| Formula | Symmetry | System | Functional | Remark | Result |
|---|---|---|---|---|---|
| GeSi6C7 | I-4m2 | - | GFN1-xTB (tight binding) | - | lowest ω_opt(Γ) (< 0 if imaginary) 130.6 cm⁻¹ |
| LaFe2Ge2 | I4/mmm | uniaxial strain ∥ [100]: +1.6% | DFT (LDA) | without LO-TO splitting | highest optical phonon frequency at Γ 326 cm⁻¹ |